tetragonal Zr2Ag3 [P4/nmm, no. 129] | PBEsol | lowest optical phonon at the zone centre (negative if imaginary): 56.40 cm⁻¹
orthorhombic CoPt2Ni [Pmm2, no. 25] | EAM (force field) | lowest optical phonon at the zone centre (negative if imaginary): 80.26 cm⁻¹
tetragonal InAl8 [I4/mmm, no. 139] | SevenNet-0 (machine-learned potential) | lowest optical phonon at the zone centre (negative if imaginary): 55.03 cm⁻¹
orthorhombic Mn3Fe4Co2Ni [Pmmm, no. 47] | PET-OMat-S (machine-learned potential) | lowest optical phonon at the zone centre (negative if imaginary): 56.45 cm⁻¹
Ti4RhCo [P4/mmm] | SevenNet-l3i5 (machine-learned potential) | lowest optical phonon at the zone centre (negative if imaginary): 85.68 cm⁻¹
tetragonal Fe3B2 [P4/mbm, no. 127] | r²SCAN (remark: doubtful) | lowest optical phonon at the zone centre (negative if imaginary): 161.8 cm⁻¹
Ca2AuGe2 [C2/m] | PBEsol | lowest optical phonon at the zone centre (negative if imaginary): 53.17 cm⁻¹
Pt2Ag3 [P42/m] | PBEsol | lowest optical phonon at the zone centre (negative if imaginary): 87.57 cm⁻¹